[r2SCAN meta-GGA] NbAl (Cmmm) (remark: without LO-TO splitting): highest-frequency Γ mode without LO–TO splitting = 321 cm-1
[HLE16] trigonal Rb2KCl3 (P-3m1), on the lattice of Rb2KBr3: calculated E_g = 6.61 eV
[r2SCAN meta-GGA] Rb2LiYI6 (Fm-3m), on the lattice of Cs2LiYI6 (remark: without LO-TO splitting): highest-frequency Γ mode without LO–TO splitting = 187 cm-1
[r2SCAN meta-GGA] Ca2N2S (C2/c): DOS within ~0.2 eV of E_F = 0.470 states/eV per atom
[DSH] monoclinic Cd2MnI5Cl (Cm), -3% uniaxial strain along [100]: largest on-site spin moment = 4.680 Bohr magnetons
[PET-OMat-S (machine-learned potential)] cubic LaPdP (F-43m): stiffness matrix element C11 = 140.4 GPa, stiffness matrix element C12 = 66.09 GPa, stiffness matrix element C44 = -3.16 GPa
[HSE06 hybrid DFT] trigonal Ta2TiSi3C6 (P3m1): DOS within ~0.4 eV of E_F = 0.251 states/eV per atom
[AM05] hexagonal ScTi5 (P-62m) (remark: doubtful: it includes the strain energy of another functional's geometry): formation energy = 0.04 eV atom⁻¹
[GGA-PBEsol] tetragonal Mg2KGaS4 (I-42m) (remark: without LO-TO splitting): highest-frequency Γ mode without LO–TO splitting = 358 cm-1
[PET-MAD-S 1.6 (machine-learned potential)] monoclinic BaHOAt (C2/m): V/N = 29.6 Å³/atom
[PET-OMat-S (machine-learned potential)] tetragonal Ag2HgSiTe4 (I-42m): stiffness matrix element C44 = 18.89 GPa, highest Γ-point phonon frequency of the simulation cell = 325.1 cm-1, VRH Poisson's ratio = 0.339, polycrystalline longitudinal elastic wave velocity v_l = 3.037 km s⁻¹, S-wave velocity of the polycrystalline material = 1.498 km s⁻¹, θ_D from elastic constants = 156.9 K
[r2SCAN meta-GGA] InAlN2 (P3m1), at 4 GPa: V/N = 12.6 Å³/atom
[PET-MAD-S 1.6 (machine-learned potential)] trigonal Al2B4As3Sb3 (P3m1) (remark: without LO-TO splitting): highest-frequency Γ mode without LO–TO splitting = 647 cm-1
[r2SCAN meta-GGA] Nb8AsP7 (Cmm2), at 12 GPa: DOS within ~0.4 eV of E_F = 0.202 states/eV per atom
[r2SCAN meta-GGA] trigonal GeSi6C (P3m1), +1% biaxial strain in the (0001) plane: lowest zone-center optical phonon frequency (negative if imaginary) = 73.66 cm-1
[EAM (force field)] orthorhombic Ta6AgAu3 (Amm2) (remark: doubtful: it relaxed to a cell whose proportions differ from the given one's by over 8%): V/N = 18.2 Å³/atom